## Ge5Si (Imm2), +0.75% biaxial strain in the (001) plane
DFT-PBEsol results
remark: without LO-TO splitting
highest zone-center phonon frequency: 381 cm⁻¹